Computed values

With DD-PBE0 on HSE06 geometries, we obtain for the (V_B + Si_B) complex in BN (boron nitride) in F4̄3m (charge 0, spin 1, about Cs symmetry, nucleus: B with 4 N at 1.51 to 1.58 Å, 4.1 Å from the atom with the most spin, mean of 2 alike) an a_iso(¹¹B) of -6.30 MHz, a ¹¹B anisotropic hyperfine constant b (A∥ = a + 2b) of 1.26 MHz and a Voronoi spin population of the atom of -0.002 electrons.